First-principles data

According to ωB97M-V//r2SCAN+rVV10 with a CCSD(T) cluster correction, the reaction O-H* + SiMe3Cl → O-SiMe2Cl* + CH4 (first ligand exchange) on α-cristobalite SiO<sub>2</sub>(101) with 4.9 single Si-OH groups per nm² (1.63 nm² supercell) (remark: not checked against measurements) has a ΔE<sub>ads</sub> before reaction (negative if bound) of -0.54 eV. At the rev-vdW-DF2//r2SCAN+rVV10 level, the ligand transfer F* + SiHCl(CH3)2 → Cl* + SiHF(CH3)2, which hands Cl to a top Ga atom (originally bonded to 5 F) on GaF<sub>3</sub>(01-12), fivefold site (2.01 nm² supercell) (remark: not checked against measurements) shows an adsorption energy of the reactant in the initial state, negative when bound of -0.97 eV and a ΔE from separated reactants to adsorbed products, prior to desorption of -1.13 eV. According to HSE06-D3(BJ)//r2SCAN+rVV10, the reaction SiH4(g) → SiH3* + H* (dissociative adsorption; SiH3 goes to the As atom and H to the Ga atom) at two bonded surface atoms (bare Ga and bare As) on clean (110) surface of GaAs (1.35 nm² supercell) (remark: not checked against measurements) has a ΔE<sub>ads</sub> before reaction (negative if bound) of -0.47 eV and an overall reaction energy, from the separated reactants to the product of -0.84 eV. At the RPBE//r2SCAN+rVV10 level, the reaction H2O(g) → OH* + H* (dissociative adsorption) at two bonded surface atoms (bare Si and bare Si) on H-terminated Si(110) except at the reaction site (1.25 nm² supercell) (remark: not checked against measurements) shows a ΔE<sub>ads</sub> before reaction (negative if bound) of -0.42 eV and an overall reaction energy, from the separated reactants to the product of -2.25 eV. At the ωB97M-V//r2SCAN+rVV10 level, the ligand transfer F* + BCl3 → Cl* + BFCl2, which hands Cl to a top Zr atom (originally bonded to 5 F and 3 O; already with 2 Cl in place of as many F) on fluorine-terminated m-ZrO<sub>2</sub>(-111) with a F surface density of 18.0 nm⁻² (1.33 nm² supercell) (remark: not checked against measurements; the starting surface has a lower form; the surface is metastable, as it has a lower form) shows an adsorption energy of the reactant in the initial state, negative when bound of -0.55 eV. According to HSE06-D3(BJ)//r2SCAN+rVV10, the reaction GeH4(g) + H* → GeH3* + H2(g) (exchange with a surface group; the molecule's Ge atom gives one of its own H atoms to the leaving group, and takes the surface's) at a surface Ge atom on H/Ge(110) (1.36 nm² supercell) (remark: not checked against measurements) has a ΔE<sub>ads</sub> before reaction (negative if bound) of -0.22 eV, an E<sub>rxn</sub> (separated products vs. separated reactants) of -0.48 eV, an energy of the adsorbed products relative to the separated reactants, before desorption of -0.54 eV and a desorption energy of the gaseous product of 0.06 eV. According to HSE06-D3(BJ)//r2SCAN+rVV10, the reaction N-H* + MoO2Cl2 → N-MoO2Cl* + HCl (first ligand exchange) on aminated monoclinic HfO2(001), with 3.8 bridging NH2 and 3.8 bridging OH per nm² (1.06 nm² cell) (remark: not checked against measurements) has a ΔE<sub>ads</sub> before reaction (negative if bound) of -2.14 eV, an E<sub>rxn</sub> (separated products vs. separated reactants) of -0.05 eV, a reaction energy from separated reactants to separated products, best site found of -0.72 eV, an energy of the adsorbed products relative to the separated reactants, before desorption of -0.69 eV and a desorption energy of the gaseous product of 0.64 eV. According to rev-vdW-DF2//r2SCAN+rVV10, the reaction GeH4(g) → GeH3* + H* (dissociative adsorption) at the two atoms of one dimer (bare Si and bare Si) on clean Si(001)-2×1, with one Sn atom in the nearest like top site that isn't bonded to the site (2.36 nm² cell) (remark: not checked against measurements) has a ΔE<sub>ads</sub> before reaction (negative if bound) of -0.36 eV and an overall reaction energy, from the separated reactants to the product of -2.12 eV. According to RPBE//r2SCAN+rVV10, the reaction MoO2Cl2 → MoO2Cl* + Cl* (dissociative adsorption) on clean Au(111) (1.16 nm² supercell) (remark: not checked against measurements) has a ΔE<sub>ads</sub> before reaction (negative if bound) of 0.44 eV and an overall reaction energy, from the separated reactants to the product of 1.22 eV. At the HSE06-D3(BJ)//r2SCAN+rVV10 level, the reaction SiH3CH3(g) → SiH2CH3* + H* (dissociative adsorption; SiH2CH3 goes to the Si atom and H to the Ga atom) at the two atoms of one dimer (bare Si and bare Ga) on 2×1-reconstructed clean Si(001) (2.36 nm² supercell) (remark: not checked against measurements) shows a ΔE<sub>ads</sub> before reaction (negative if bound) of -0.68 eV and an overall reaction energy, from the separated reactants to the product of -1.46 eV. At the r2SCAN+rVV10 level, the reaction AlCl3(g) → AlCl2* + Cl* (dissociative adsorption; AlCl2 goes to the N atom and Cl to the Ga atom) at two top atoms that surface each other across a trough (bare Ga and bare N) on clean GaN(10-10) (1.32 nm² cell) (remark: not checked against measurements) shows a ΔE<sub>ads</sub> before reaction (negative if bound) of -3.42 eV and an overall reaction energy, from the separated reactants to the product of -3.27 eV. According to r2SCAN+rVV10, the reaction HfCl4 → HfCl3* + Cl* (dissociative adsorption) on clean MgO(100) (1.41 nm² supercell) (remark: not checked against measurements) has a ΔE<sub>ads</sub> before reaction (negative if bound) of -2.46 eV. According to rev-vdW-DF2//r2SCAN+rVV10, the etch step *Ta + *OH + HF(g) → *Ta-F + H2O(g) (HF turning OH into H2O) on amorphous Ta2O5 with 4.7 OH per nm² (at a site with one Ta that starts bonded to O at 1.88, O at 1.93, O at 1.98, O at 2.01, O at 2.02 and O at 2.14 Å, 1.27 nm² cell) (remark: not checked against measurements; one patch of a glass that a learned potential made; the surface is metastable, as it has a lower form) has an energy of adsorption before reaction (negative = favourable) of -0.87 eV, an energy of reaction for infinitely separated reactants and products of 0.39 eV, a ΔE<sub>rxn</sub> (separated reactants → separated products, best site found) of -0.53 eV and a reaction energy before product desorption (relative to isolated reactants) of -0.77 eV. At the r2SCAN+rVV10 level, the etch step *TiF + HF(g) → *TiF-F + H (on 1 O) (HF splitting its H-F bond; once the site has reacted with 1 HF) on bare anatase TiO2(101) (1.16 nm² cell) (remark: not checked against measurements) shows an adsorption energy of the reactant in the initial state, negative when bound of -0.84 eV and a reaction energy ΔE<sub>r</sub> from the isolated reactants to the product of 0.12 eV. At the RPBE//r2SCAN+rVV10 level, the ligand transfer F* + TiCl4 → Cl* + TiFCl3, which hands Cl to the added Al atom (originally bonded to 5 F) on α-AlF3(01-12) with one added AlF3 unit (1.92 nm² cell) (remark: not checked against measurements) shows an adsorption energy of the reactant in the initial state, negative when bound of 0.04 eV, a reaction energy at infinite separation of both reactants and products of 0.05 eV, a ΔE from separated reactants to adsorbed products, prior to desorption of -0.36 eV and a product desorption energy of 0.41 eV. At the HSE06-D3(BJ)//r2SCAN+rVV10 level, the etch step *In + *OH + HBr(g) → *In-Br + H2O(g) (HBr turning OH into H2O, with its Br going to In) on amorphous InGaZnO<sub>4</sub> surface with an OH density of 6.9 nm⁻² (1.16 nm² supercell) (remark: not checked against measurements; one patch of a glass that a learned potential made; the surface is metastable, as it has a lower form) shows an adsorption energy of the reactant in the initial state, negative when bound of -0.50 eV, a reaction energy at infinite separation of both reactants and products of -1.42 eV, a ΔE from separated reactants to adsorbed products, prior to desorption of -1.78 eV and a product desorption energy of 0.36 eV. At the r2SCAN+rVV10 level, the ligand transfer F* + BCl3 → Cl* + BFCl2, which hands Cl to a top Al atom (originally bonded to 3 O and 3 F; already with 1 Cl in place of as many F) on fluorinated α-Al<sub>2</sub>O<sub>3</sub> (0001) surface with an F coverage of 15.3 nm⁻² (1.37 nm² supercell) (remark: not checked against measurements) shows an adsorption energy of the reactant in the initial state, negative when bound of -0.33 eV and a ΔE<sub>r</sub> between separated reactants and separated products, surface in its lowest-lying structure found of 0.73 eV. At the HSE06-D3(BJ)//r2SCAN+rVV10 with a CCSD(T) cluster correction level, the etch step (*N)2(*NH)SiF + HF(g) → (*N)2SiF2···*NH2 (HF adding across the Si-N back bond (to *NH); biaxially strained by -2%) on (0001) surface of β-Si<sub>3</sub>N<sub>4</sub> terminated by NH<sub>2</sub> (6.0 nm⁻²) and NH (6.0 nm⁻²) (cell area 1.44 nm²) (remark: not checked against measurements) shows an energy of adsorption before reaction (negative = favourable) of -0.43 eV and an energy of the product state with respect to the non-interacting reactants of 0.32 eV. According to RPBE//r2SCAN+rVV10, the reaction B2H6(g) → BH3* + BH3(g) (dissociative adsorption) at the two atoms of one dimer (bare Ge and bare Ge) on otherwise H-covered Si(001)-2×1, with its top two layers of Ge (2.36 nm² cell) (remark: not checked against measurements) has a ΔE<sub>ads</sub> before reaction (negative if bound) of 0.21 eV and an E<sub>rxn</sub> (separated products vs. separated reactants) of 1.06 eV. According to rev-vdW-DF2//r2SCAN+rVV10, the etch step CH3F(g) → CH3 (on 1 Pd) + F (on 3 Pd) (CH3F breaking its C-F bond) on clean Pd(111) surface (1.05 nm² supercell) (remark: not checked against measurements; its electronic state is in doubt) has an adsorption energy of the reactant in the initial state, negative when bound of -0.21 eV and a reaction energy ΔE<sub>r</sub> from the isolated reactants to the product of 0.02 eV. According to RPBE//r2SCAN+rVV10, the reaction SiH4(g) → SiH3* + H* (dissociative adsorption; SiH3 goes to the N atom and H to the Al atom) at two bonded surface atoms (bare Al and bare N) on clean (11-20) surface of AlN (1.07 nm² supercell) (remark: not checked against measurements) has a ΔE<sub>ads</sub> before reaction (negative if bound) of -0.14 eV and an overall reaction energy, from the separated reactants to the product of -0.88 eV. According to r2SCAN+rVV10, the ligand transfer F* + SiHCl(CH3)2 → Cl* + SiHF(CH3)2, which hands Cl to a top Sn atom (originally bonded to 6 F) on (001) SnF<sub>4</sub> surface (1.65 nm² supercell) (remark: not checked against measurements) has an adsorption energy of the reactant in the initial state, negative when bound of -0.44 eV, a reaction energy at infinite separation of both reactants and products of -0.69 eV, a ΔE from separated reactants to adsorbed products, prior to desorption of -1.23 eV and a product desorption energy of 0.55 eV.